crystal  symmetry  case  method  remark  result
amorphous phase of In-Ga-Zn-O with 1:2:1 cation stoichiometry  -  O atom (neighbours Ga at 1.95 Å (which has 5 O), Ga at 2.09 Å (5 O), In at 2.13 Å (4 O), In at 2.32 Å (6 O); 2.85 Å from the defect) at interstitial H (charge -1; as H on metal; nearest metals In at 1.8 Å, In at 2.6 Å, In at 3.2 Å, In at 3.4 Å and Ga at 3.4 Å)  HSE06 on r2SCAN geometries  such values missed their lab check; a learned potential made the glass; usually not the lowest form at this charge  ¹⁷O NMR quadrupolar coupling parameter C_Q -2.98 MHz; asymmetry parameter η of the electric field gradient tensor 0.35
bare amorphous InGaZnO4 substrate  -  C atom (in C10H30N5Ta; bonded to 3 H and N; one of 10 alike) of reacted Ta(NMe2)5 (split into C8H24N4Ta (on Ga and O) and C2H6N (on Ga)), adsorbed at a surface density of 0.86 × 10¹⁴ per cm²  r2SCAN ΔSCF on r2SCAN+rVV10 geometries  not checked against measurements; one small patch, and a learned potential made the glass; other products may be lower  core-level C 1s binding-energy shift (relative to C bonded to 3 H and N in gaseous Ta(NMe2)5) 0.58 eV; initial-state part of the C 1s shift (relative to C bonded to 3 H and N in gaseous Ta(NMe2)5) 1.62 eV; final-state (screening) part of the C 1s shift (relative to C bonded to 3 H and N in gaseous Ta(NMe2)5) -1.04 eV
Si(100)-(2×1), with one OH and one H on each dimer, and every OH on the same side of the row  -  reaction aniline → NHPh* + H* (by N-H scission, opening one of the surface's Si-Si bonds), 1.18 nm² cell, gas at 10 Pa  transition-state theory on ωB97M-V//r2SCAN+rVV10  r2SCAN+rVV10 missed its lab check on sticking probabilities; the saddle covers only part of the step  Arrhenius parameter Ea for the rate constant from the adsorbed state at 250 °C 1.16 eV; log10 k_fwd (k_fwd in s⁻¹, adsorbed reactant) at 250 °C 1.7; lg(k_rev/s⁻¹), T = 250 °C -1.3; log10(r_fwd / s⁻¹) per site at 250 °C, reverse reaction neglected -5.3
the reaction (Cp)* → cyclo[CCHCHCHCH]* + H* on Al/Sc-terminated Al3Sc(111)  -  -  optB88-vdW//rev-vdW-DF2  the same calculation in rev-vdW-DF2 missed its lab check  barrier height from the adsorbed reactant to the transition state 1.68 eV
hexagonal tantalum nitride  P-6m2  Ni at an interstitial site (Ni_i)  RPBE on r2SCAN geometries  not checked against measurements  solution energy of Ni relative to bulk Ni 6.33 eV
zinc-blende AlAs  F-43m  N on As's site, neutral, 1e20 defects/cm³, 300 K, relaxation-time approximation  PBEsol (partly with r2SCAN force constants) + T-matrix and Boltzmann transport  the same calculation in r2SCAN missed its lab check  50% accumulation frequency of the lattice thermal conductivity 1.5 THz; mean free path below which phonons carry 50% of the heat 470 nm
hydroxylated monoclinic HfO2(-111) slab carrying 2.3 bridging and 2.3 terminal OH groups per square nanometer  -  band of the bend of OH bonded to two Hf (the higher in wavenumber of 2 such; one mode per cell) at the reacting site before the step O-H* + SiMe3Cl → O-SiMe3* + HCl, cell covering 1.3 square nanometres  r2SCAN+rVV10  such values missed their lab check in r2SCAN+rVV10  harmonic normal-mode frequency 1088 cm^-1; ω_harm (D in place of H) 789 cm^-1
quartz (silica)  P3221  F–vacancy defect pair (FO–VO), most stable geometry for each charge state  HSE06  not checked against measurements  relaxation volume in charge state -1 with the Fermi level at the valence band maximum -19.9 Å³; relaxation volume in charge state -1 with the Fermi level at the conduction band minimum -36.7 Å³; strain derivative of the defect formation energy, dE_f/dε, for biaxial tension in the (001) plane, q = -1, EF at the VBM 60 meV/%; strain derivative of the defect formation energy for uniaxial stress along [100] (tensile strain positive), charge state -1, EF at the VBM, minimum over defect orientations 7 meV/%; maximum strain derivative of the defect formation energy over orientations, uniaxial tension along [100], charge state -1, Fermi level at the VBM 61 meV/%
ZnTe  F-43m  slip by 1/6[11-2] on (111), in the glide set  PBEsol on r2SCAN geometries  not checked against measurements  unstable stacking energy, atoms relaxed only perpendicular to the fault plane 661 mJ/m²; generalised stacking fault energy at complete slip, with relaxation restricted to the normal direction 24.3 mJ/m²
cubic rhodium metal  Fm-3m  self-supporting film (orientation (111), thickness 1.1 nm), thickness of 5 atomic planes  r²SCAN  magnetic here, unlike the bulk, perhaps spuriously  geometry-optimised interlayer separation (layers 1 and 2 from the top) 2.160 Å; geometry-optimised interlayer separation (layers 2 and 3 from the top) 2.196 Å; geometry-optimised interlayer separation (layers 3 and 4 from the top) 2.197 Å
a-SiCN:H with 39 at.% H (modeled as Si36N22C28H54)  -  reaction Si-C + HF → Si-F + H-C of one molecule with one Si-C bond, at the saddle point for cleavage of one 1.92 Å bond selected for a low-lying TS, attacked Si coordinated to 2 N and 2 C, departing C to 1 H and 3 Si at 93°, 102° and 146° relative to that bond  r2SCAN+rVV10  the glass is a bond-switching model  wavenumber of the imaginary mode with the remaining glass immobilised 593 cm^-1; separation between the Si under attack and the departing C 2.11 Å; internuclear distance r between the attacked silicon and the fluorine of the attacking molecule 2.24 Å; distance of the transferred hydrogen atom from the molecule's fluorine atom 1.19 Å; distance of the transferred hydrogen atom from the leaving carbon atom 1.33 Å
amorphous-phase Ga2O3  -  O atom (bonded to 3 Ga at 1.85 to 2.08 Å), pristine, quenched model 1  r²SCAN  such values missed their lab check; a learned potential made the glass  ¹⁷O NMR quadrupolar coupling parameter C_Q 4.35 MHz; asymmetry parameter η of the electric field gradient tensor 0.51